Calculated properties

PET-OMAD-S (machine-learned potential) predicts that PbSnSeTe [No. 160] (under 1 GPa) has a lowest optical-branch frequency at the BZ center (negative for an imaginary mode) of 49.92 cm^-1.

PET-OMAD-S (machine-learned potential) predicts that ordered TiSi0.75Ge0.25 [No. 10] has a formation enthalpy of -0.6 eV atom⁻¹.

MACE-MPA-0 (machine-learned potential) predicts that ZrFeBC [No. 99] has an average volume per atom of 11 A^3/atom.

PBE gives ordered In0.8Al0.2P [No. 160] ((0001) in-plane biaxial strain of -3%) a strain energy per atom of 20.90 meV atom⁻¹ and a mean in-plane normal stress in the tension-positive convention of -4.508 GPa.

revTPSS gives Si2CSn [No. 25] (under 2.5 GPa) a N(E) within ~0.2 eV of EF of 0.239 states/eV per atom and an average band velocity magnitude at EF of 8.620 10⁵ m/s.

PBEsol predicts that WNbCSi [No. 160] has a N(E) within ~0.2 eV of EF of 0.766 states/eV per atom and an average band velocity magnitude at EF of 4.072 10⁵ m/s.

PBE gives Na4BaN2 [No. 141] (under 4 GPa) an average volume per atom of 20 A^3/atom.

PBEsol predicts that Zn3InScO6 [No. 160] has a formation enthalpy of -1.9 eV atom⁻¹.